Simulation summary

Task: estimate the DFT-r2SCAN result for a Ga atom (bonded to 4 O; 3.86 Å from the defect) at an O vacancy (charge +2; the missing O was bonded to 4 In; nearest metals In at 2.3 Å, In at 2.3 Å, In at 2.5 Å, In at 3.0 Å and In at 3.2 Å) in amorphous In-Ga-O with In:Ga = 3:1 (remark: not checked against measurements; a learned potential made the glass; includes a lasting rearrangement of the glass; without the cell's charged background, about 0.2 eV higher per unit of positive charge; with the core hole its sign may differ).
Answer: initial-state chemical shift of the Ga 1s binding energy from its mean in the defect-free film -0.20 eV and initial-state ΔBE(Ga 1s) vs. the same atom without the defect -0.11 eV